Br5MoNa2O in No. 107 / r2SCAN (remark: not the ground state; doubtful: it relaxed to a cell whose proportions differ from the given one's by over 8%) / reciprocal of the direction-averaged inverse hole effective mass: 1.973 m_e / largest on-site spin moment: 0.486 μB